compound  space group  method  N–neighbour distance averaged over the 3 closest atoms [angstrom]  P–neighbour distance averaged over the 3 closest atoms [angstrom]
GeSi5P2N6  Pm  GGA-PBE  1.778  2.235